Simulation summary

Crystal & System & Method & Remark & Result \\
\hline
atomic Br adsorbed on Si-terminated tetragonal WSi2(112) & - & detailed balance with unit sticking on RPBE//rev-vdW-DF2 & the same calculation in rev-vdW-DF2 missed its lab check on binding energies & log10 of the thermal desorption rate constant k_des in s⁻¹ at 200 °C -16.8; log10 of the thermal desorption rate constant k_des in s⁻¹ at 300 °C -11.5; log10 of the thermal desorption rate constant k_des in s⁻¹ at 400 °C -7.7 \\
(0001) face of ruthenium with 25% of its hcp hollows filled by oxygen in a 2×2 superstructure & N atom (bonded to 2 C and Si; one of 2 alike) of intact adsorbed SiMe2(NMe2)2, at a coverage of 0.99/nm² & RPBE ΔSCF on r2SCAN+rVV10 geometries & not checked against measurements & ΔBE(N 1s) vs. N bonded to 2 C and Si in Me2Si(NMe2)2(g) after adding Φ of the adsorbate-free surface -0.13 eV \\